Formula  Space group  Theory  Length of lattice vector a [angstrom]  measured
MnCo2Sn  Fm-3m  DFT-PBEsol  5.900  a = 6 Å (L2_1 Heusler, bulk)